{"compound": "a-InGaO (In:Ga = 1:2)", "system": "Ga atom (bonded to 4 O; 3.23 Å from the defect) at an O vacancy holding one H (charge +1; as H on metal; the missing O was bonded to 2 In and 2 Ga; nearest metals Ga at 1.9 Å, In at 2.1 Å, In at 2.3 Å, Ga at 2.5 Å and Ga at 3.7 Å)", "method": "r²SCAN", "remark": "not checked against measurements; a learned potential made the glass; the structure isn't a minimum in HSE06; without the cell's charged background, about 0.2 eV higher per unit of positive charge; with the core hole its sign may differ", "Ga 1s binding energy shift in the initial-state approximation, relative to the Ga mean in the pristine film [eV]": 0.38, "Ga 1s binding energy shift in the initial-state approximation, relative to the same atom without the defect [eV]": -0.02}